First-principles data

compound & space group & functional & result \\
\hline
Sn3AsP2 & I4/mmm & r2SCAN & compression modulus 78 GPa \\
Ta$_3$Ru$_2$ & P4/mmm & r2SCAN & magnetization M 0.13 μ_B/atom \\